Simulation summary

When the neutral H interstitial (H_i) in Al2Ga4PAs5 [P1, triclinic] (24-site supercell, all Δμ = 0 relative to the elemental phases) is calculated with HSE (remark: doubtful: it includes the strain energy of another functional's geometry), the formation energy is 2.04 eV.
We ran r2SCAN-L on neutral Ga on the Al site (GaAl) in AlGaHf4N2 [P-6m2, hexagonal] (32-site supercell, all Δμ = 0 relative to the elemental phases) (remark: doubtful: it includes the strain energy of another functional's geometry) and found that its formation energy is -0.07 eV.
We ran r²SCAN on a neutral Al vacancy defect (VAl) (2-fold site) in Al5Co [I4/mcm, tetragonal] (24-atom simulation cell, Co-rich chemical potentials) and found that its formation energy is 1.59 eV.
We ran r²SCAN on a neutral Au vacancy defect (VAu) in CuAuY2Si2 [P-6m2, hexagonal] (24-site supercell, all Δμ = 0 relative to the elemental phases) and found that its formation energy is 1.87 eV.
We ran r²SCAN on a neutral As vacancy defect (VAs) (site 2 of 2) in Ga3NAs2 [C222_1, orthorhombic] (24-site supercell, all Δμ = 0 relative to the elemental phases) and found that its formation energy is 2.70 eV.
When a neutral B self-interstitial (B_i) in Ir3Sc3BGe2 [P31m, trigonal] (27-site supercell, all Δμ = 0 relative to the elemental phases) is calculated with r²SCAN, the formation energy is 0.70 eV.
We ran GGA-PBEsol on a neutral Te vacancy (site 2 of 3) in SnGe4S2Te3 [Cm] (30-atom cell, from the pure elements) and found that its formation energy is 1.65 eV.
We ran rMS-RPBEl on a neutral Mg vacancy defect (VMg) (14-fold site) in SnGaMg5 [P4/mmm, tetragonal] (28-site supercell, all Δμ = 0 relative to the elemental phases) (remark: doubtful: it includes the strain energy of another functional's geometry) and found that its formation energy is 0.04 eV.
When a neutral Al self-interstitial (Al_i) in AlIn3AsSb3 [C2, monoclinic] (48-site supercell, all Δμ = 0 relative to the elemental phases) is calculated with rev-vdW-DF2 (remark: doubtful: it includes the strain energy of another functional's geometry), the formation energy is 1.83 eV.
When neutral Al on the Ga site (AlGa) (site 4 of 5) in AlGa5Sb6 [Pm, monoclinic] (24-site supercell, all Δμ = 0 relative to the elemental phases) is calculated with r²SCAN, the formation energy is -0.06 eV.
We ran SCAN+rVV10 on a neutral Co vacancy defect (VCo) (10-fold site) in Co6CaSb4 [P-6m2, hexagonal] (33-site supercell, all Δμ = 0 relative to the elemental phases) (remark: doubtful: it includes the strain energy of another functional's geometry) and found that its formation energy is -0.61 eV.
When a neutral H interstitial in Ru6Pt [C2/m] (35-atom cell, Ru-rich) is calculated with HSE (remark: doubtful: it includes the strain energy of another functional's geometry), the formation energy is -0.01 eV.
When neutral Ca on the In site (CaIn) in In3Ca [P6_3/mmc, hexagonal] (24-atom simulation cell, Ca-rich chemical potentials) is calculated with PET-MAD-S 1.6 (machine-learned potential), the formation energy is -0.89 eV.
When a neutral I vacancy (14-fold site) in InPb2I5 [Fmmm] (32-atom cell, from the pure elements) is calculated with r²SCAN, the formation energy is 2.28 eV.
We ran r²SCAN on neutral Zn on the Mg site (ZnMg) (site 1 of 2) in Zn8LaMg4 [C2/m, monoclinic] (26-site supercell, all Δμ = 0 relative to the elemental phases) and found that its formation energy is 0.08 eV.
When a neutral Sb vacancy defect (VSb) in CuCaSb [P6_3/mmc, hexagonal] (24-site supercell, all Δμ = 0 relative to the elemental phases) is calculated with HSE (remark: doubtful: it includes the strain energy of another functional's geometry), the formation energy is 3.72 eV.